Simulation summary

At the DFT-r2SCAN level, In2AlN3 (#156) (uniaxial [0001] strain of +1%) shows an atomic volume of 14 Å³ per atom.
According to DFT-HSE06, CaLaGaPb (#38) has a S-wave velocity of the polycrystalline material of 2.190 km/s and a Debye temperature from elastic wave velocities of 232.0 K.
At the MS1 level, InGa2BSb4 (#115) shows a ΔEf of 0.1 eV atom⁻¹.
At the DFT-r2SCAN level, Nb3Ti2Mo2 (#166) shows an elastic tensor component C33 of 261.7 GPa, an elastic tensor component C44 of 57.66 GPa, a Voigt-Reuss-Hill Poisson ratio ν_VRH of 0.362, a longitudinal wave velocity of the polycrystalline aggregate of 5.533 km/s, a S-wave velocity of the polycrystalline material of 2.572 km/s and a Debye temperature from elastic wave velocities of 336.1 K.
According to MACE-MPA-0 (machine-learned potential), SrSbO3 (C2/m) has a bulk modulus B0 of 114 GPa.
At the HISS level, Y2PbC (#194) shows a near-Fermi-level density of states (DOS, window half-width ≈ 0.2 eV) of 0.307 states/eV per atom.
According to DFT (LDA), FeMn3Ni3 (#160) has a calculated E_gap of 0.0 eV.
According to optB88-vdW, MgSc3O (#63) has a near-Fermi-level density of states (DOS, window half-width ≈ 0.2 eV) of 0.812 states/eV per atom.
According to DFT-r2SCAN, CdAsP (I212121) has a lattice parameter a of 4.600 Å, a lattice constant b of 7.624 Å, a lattice constant c of 8.170 Å, a mass density of 5.061 g/cm3 and a mean nearest-neighbour (NN) spacing of 2.426 Å.
According to r2SCAN+SOC, Sc5Ru4In (#123) has an atomic volume of 18 Å³ per atom.
At the DFT-HSE06 level, zinc-blende BeS (ε_biax = -1% in the (001) plane) shows a calculated minimum direct band gap of 6.808 eV, a directionally averaged hole effective mass (harmonic mean) of 0.455 m0, a strain energy of 1.675 meV per atom and a mean in-plane stress (negative in compression) of -1.887 GPa.
According to DFT-HSE06, VCrIr6 (#123) has a net magnetization of 0.2 μB per atom.